First-principles data

ordered Mg₀.₅Cd₀.₅I (P6₃/mmc, hexagonal) by PBEsol => m_e* 0.35 mₑ
NiCu2Zn (P4/mmm) by WC (remark: doubtful) => average Fermi velocity 6.343 10⁵ m/s
Au₂AgPd₂Sn intermetallic (P4̄m2, tetragonal) by r²SCAN => ΔE_f -0.01 eV per atom
SiCl₄ (I4̄2m, tetragonal) by DD-RSH-CAM => computed band gap 9.95 eV
barium lanthanum oxide (BaLaO) (P4/nmm, tetragonal) by HSE06 => second-order elastic constant C33 34.80 GPa, second-order elastic constant C44 3.71 GPa, polycrystalline Poisson's ratio ν (Hill average) 0.293, longitudinal sound speed in the polycrystalline material 2.980 km s⁻¹, polycrystalline shear wave velocity 1.614 km s⁻¹, Debye temperature from elastic constants 156.4 K
indium gallium arsenide (In₂GaAs₃) (I4̄m2, tetragonal) by PBEsol => ΔE_f -0.22 eV per atom
ordered MgS₀.₆Se₀.₂Te₀.₂ (Imm2, orthorhombic), P = 2 GPa by r²SCAN => computed band gap 2.34 eV
yttrium silicide (Y₃Si₂) (P4/mbm, tetragonal) by r2SCAN+SOC => density of states N(E) averaged over approximately E_F ± 0.2 eV 0.811 states/eV per atom
Pt₂Cl₅F₃ (Cm, monoclinic) by WC => computed smallest valence-to-conduction band gap at the same k-point 0.578 eV
Lu2Sc4TaO12 (P1) by r²SCAN => computed band gap 0.00 eV
Zr₄AsC₂S (P6̄m2, hexagonal) by MACE-MPA-0 (machine-learned potential) => G_H 93.96 GPa, Hill Young's modulus E_H 235.0 GPa, second-order elastic constant C11 264.9 GPa, second-order elastic constant C12 83.27 GPa, second-order elastic constant C13 111.0 GPa, second-order elastic constant C33 277.7 GPa
CsBrF₂ (R3̄m, rhombohedral), biaxially strained by +1.5% in the (0001) plane by PBEsol => average volume per atom 23.6 A^3/atom
CaCu2SiAs (I4mm), on the lattice of CaPd2SiAs by TM => density of states N(E) averaged over approximately E_F ± 0.2 eV 0.228 states/eV per atom
Cd5HgS4Te2 (P1) by r2SCAN+SOC => ΔE_f -0.63 eV per atom
Ge₂Bi₂S₅ (R3m, rhombohedral) by r2SCAN+rVV10 => ΔE_f -0.34 eV per atom
MgRa₂SeO₆ (Fm3̄m, cubic) by PET-MAD-S 1.6 (machine-learned potential) => G_H 85.89 GPa, Hill Young's modulus E_H 207.9 GPa, second-order elastic constant C11 193.6 GPa, second-order elastic constant C12 82.69 GPa, second-order elastic constant C44 115.2 GPa, polycrystalline Poisson's ratio ν (Hill average) 0.210